LAK on r2SCAN geometries gives an O atom (bonded to 2 Ga and 2 Zn; 2.44 Å from the defect) at interstitial H (charge +1; as a hydroxyl; nearest metals Zn at 2.3 Å, Zn at 2.3 Å, Zn at 2.5 Å, In at 2.6 Å and Ga at 2.9 Å) in amorphous InGaZnO4 (remark: such values missed their lab check; a learned potential made the glass) an electric quadrupole coupling constant C_Q of the O-17 nucleus of 4.00 MHz.